Computed values

w-AlN, defect pair of a Zr dopant on an Al site and a S dopant on a N site (ZrAl–SN), charge +1, spin 1/2, about Cs symmetry, nucleus: S with 3 Al at 2.20 Å and 1 Zr at 2.44 Å, part of the defect, 2.44 Å from the atom with the most spin / PBEsol on HSE06 geometries / e²Qq/h of ³³S: 2.67 MHz / ∫(ρ↑ − ρ↓) dV over the atom's Voronoi cell: 0.070 electrons
monoclinic HfO2 (P2_1/c), defect pair of a S dopant on an O site and a Ba dopant on a Hf site (SO–BaHf), charge -1, spin 1/2, on the O site with 3 Hf at a mean 2.08 Å, about C1 symmetry, nucleus: S with 2 O at 2.31 to 2.54 Å, 3 Hf at 2.45 to 2.71 Å and 1 Ba at 2.97 Å, part of the defect and with the most spin / HSE06 (remark: this charge is never the stable one) / e²Qq/h of ³³S: -30.1 MHz / EFG asymmetry (Vxx − Vyy)/Vzz: 0.11 / ∫(ρ↑ − ρ↓) dV over the atom's Voronoi cell: 0.567 electrons / site-projected net spin of s character (PAW sphere): 0.015 electrons / p contribution to the site's PAW-sphere spin magnetisation: 0.372 electrons / d-orbital spin population in the atom's PAW sphere: 0.004 electrons
wurtzite ZnO (P6_3mc), defect pair of a Zn-site vacancy and a S dopant on an O site (VZn–SO), charge +1, spin 1/2, about C1 symmetry, nucleus: S with 1 O at 1.63 Å and 2 Zn at 2.42 to 2.69 Å, part of the defect and with the most spin / r²SCAN on HSE06 geometries / e²Qq/h of ³³S: 42.7 MHz / ∫(ρ↑ − ρ↓) dV over the atom's Voronoi cell: 0.433 electrons